Calculated properties

- Sc$_{2}$Ta$_{2}$GaAs [F222], (110)-oriented surface, 4.5 Å film: r²SCAN work function φ 3.83 eV
- Ir$_{2}$Se$_{3}$ [Pbcn], (010)-oriented surface, 12.6 Å film: GGA-PBEsol work function φ 5.09 eV
- Heusler MnAu$_{2}$Al, (110)-oriented surface, 4.4 Å film: GGA-PBEsol work function φ 4.61 eV
- Ta2W3Mo [Cmm2], (010) surface, 4.5 Å film: GGA-PBEsol work function φ 4.69 eV